compound  symmetry  system  theory  result
SnZrSr2O6  C2/m  on the lattice of Sr2ZrTiO6  r2SCAN  computed smallest direct gap 5.115 eV
Pb4Mg2Se5Te  P-3m1  -  r2SCAN  bulk modulus 53 GPa